Computed values

With r2SCAN+rVV10, we obtain for C12H9Ag3As2N2O12 (space group P-1) an elastic stiffness constant C11 of 35.8 GPa, an elastic stiffness constant C12 of 19.5 GPa, an elastic stiffness constant C13 of 15.8 GPa, an elastic stiffness constant C22 of 40.6 GPa, an elastic stiffness constant C23 of 27.7 GPa and an elastic stiffness constant C33 of 52.9 GPa. With r2SCAN+rVV10, we obtain for Sr3SeS2 (space group Immm) a pressure derivative of the band gap of -40.4 meV/GPa, a calculated volumetric deformation potential of the energy gap of 2.08 eV, a calculated hydrostatic deformation potential of the lowest direct gap (dE/d ln V) of 1.82 eV and a B of 51.5 GPa. With r2SCAN, we obtain for leucophane (NaCaBeSi2O6F) a m*_h,b of 5.4 m_e and a hole effective mass along the a axis of 8.1 m_e. Calculations on Nb4W3Mo4 (space group C2/m) with r2SCAN yield a modulus of elasticity in shear of 99.4 GPa, a Young's modulus E of 263 GPa, a Poisson's ratio ν of 0.32, a mass per unit volume of 12 g/cc, a B of 249 GPa and a universal elastic anisotropy index of 0.36. With r2SCAN, we obtain for GdSc(BO3)2 (space group R-3) an atomic volume of 11.2 Å3/atom. With r2SCAN, we obtain for Sr2CdPtO6 (space group P21/c) a mean Sr Bader volume of 16.2 Å^3, a mean Cd Bader volume of 13.4 Å^3, a mean Pt Bader volume of 11.2 Å^3 and a mean O Bader volume of 13.2 Å^3. With r2SCAN, we obtain for Ta4NbRu (space group Cmmm) a ħω_p (intraband, unscreened) of 5.70 eV, a lowest principal unscreened plasma frequency of 4.20 eV, a position of the lowest plasmon resonance of 14.75 eV, an α_s (opaque sample) of 36 %, a T_lum (film thickness 10 nm) of 13 % and a spectral width of the indefinite-permittivity range of 0.00 eV. With r2SCAN, we obtain for Zr3ZnO (space group Cmcm) an atomic volume of 16.9 Å3/atom.